{"compound": "Y₃Ru₂Al", "space_group": "P4/mmm, #123", "system": "using the Y₃Ru₂In cell parameters", "method": "DFT (PBEsol)", "incompressibility [GPa]": 80}
{"compound": "Hf3SiO", "space_group": "Cmcm", "system": "at 1.5 GPa", "method": "r2SCAN meta-GGA", "density of states N(E) averaged over approximately EF ± 0.2 eV [states/eV per atom]": 0.260}
{"compound": "HfZrV₂Se₈", "space_group": "P2/m, #10", "system": "pressurized to 2 GPa", "method": "HSE06+D3(BJ)", "magnetic moment [μB per atom]": 0.17}
{"compound": "RhC6N6H3", "space_group": "P-31m", "system": "-1.2% biaxial strain in the (0001) plane", "method": "r2SCAN meta-GGA", "remark": "doubtful", "effective mass of electrons [m_e]": 1.92}
{"compound": "MgCd₆ZnS₈", "space_group": "P4̄2m, #111", "method": "HSE06 hybrid DFT", "calculated electronic band gap [eV]": 2.52}
{"compound": "Ni2GeS4", "space_group": "Fd-3m", "method": "LDA (VWN)", "density of states N(E) averaged over approximately EF ± 0.4 eV [states/eV per atom]": 0.674}
{"compound": "Ba₂ScTaO₆", "space_group": "P4/mmm, #123", "system": "uniaxially strained by -1.5% along [001]", "method": "DFT (PBEsol)", "remark": "without LO-TO splitting", "highest-frequency Γ mode without LO–TO splitting [1/cm]": 790}
{"compound": "Sc₃HfCd₄", "space_group": "P4/mmm, #123", "method": "DFT (PBEsol)", "remark": "without LO-TO splitting", "highest-frequency Γ mode without LO–TO splitting [1/cm]": 196}
{"compound": "Ba₄SbAsBr₂", "space_group": "I4̄m2, #119", "method": "LAK", "effective mass of electrons [m_e]": 0.39}
{"compound": "Pb₂Ge₃HgTe₆", "space_group": "C2/m, #12", "method": "r2SCAN meta-GGA", "mean distance d_avg of the 6 nearest atoms from the Ge site [angstrom]": 3.006}
{"compound": "Na2Y2SbCl5", "space_group": "I4/mmm", "system": "at 1 GPa", "method": "evGW@r²SCAN", "calculated minimum direct band gap [eV]": 1.149}
{"compound": "Cu₂VGaO₄", "space_group": "P6̄m2, #187", "method": "HSE06 hybrid DFT", "remark": "doubtful: the run may have ended in a false, metastable or unconverged electronic or spin state", "calculated electronic band gap [eV]": 0.00}
{"compound": "SbIn3Se6", "space_group": "P21/m", "method": "DFT (PBEsol)", "effective mass of electrons [m_e]": 0.23}
{"compound": "Y₈Te₃", "space_group": "R3̄m, #166", "method": "SevenNet-0 (machine-learned potential)", "softest optical mode frequency at q = 0 (negative if unstable) [1/cm]": 23.30}
{"compound": "Co₅B₂", "space_group": "Cmmm, #65", "method": "PBEsol+DMFT", "largest screened d-shell local moment in the paramagnetic phase [μB]": 0.703, "instantaneous d-shell moment (maximum over sites) [μB]": 1.600, "effective mass enhancement": 1.893}
{"compound": "orpiment (As2S3)", "space_group": "P21/c", "system": "-3.6% uniaxial strain along [001], other dimensions held", "method": "revM11", "calculated electronic band gap [eV]": 7.55, "experimental value": "unstrained As2S3 (monoclinic, P21/c): band gap 2.5 eV"}